Crystal; Space group; Method; Result
BiAl₈P₇; F4̄3m; r2SCAN meta-GGA; mean atomic volume 21.8 Å3/atom
In₃Sr₄; R3̄; r2SCAN meta-GGA; "elastic shear modulus 16 GPa; E 41 GPa"
RhNb₅; Cmmm; GGA-PBEsol; "elastic shear modulus 67 GPa; E 182 GPa"
CaRuO4; Pbcn; r2SCAN meta-GGA; E_form -1.82 eV per atom
K₂AsS₃; C2/m; HSE06 hybrid DFT; calculated smallest valence-to-conduction band separation at the same k-point 3.05 eV
RhBa; Cmcm; r2SCAN+rVV10; mean atomic volume 29.6 Å3/atom
AlCd₂AgSe₂S₂; Cm; r2SCAN+rVV10; max. principal κL (300 K, BTE, r2SCAN) 1.31 W/m-K
NaCl-type yttrium antimonide; -; Eliashberg theory (on r2SCAN's linear response, with PBEsol's spin-orbit correction); "γ (r2SCAN, with SOC correction if any) 0.56 mJ/(mol K²); anisotropic Eliashberg Tc with the r2SCAN functional (incl. SOC correction, if any) 0.0 K; λe-ph 0.09; Tc (iso. Eliashberg, r2SCAN, incl. any SOC correction) 0.0 K; r2SCAN λ⟨ω²⟩ with spin-orbit correction where applied 27 meV²; logarithmically averaged phonon energy ħω_log 15.2 meV"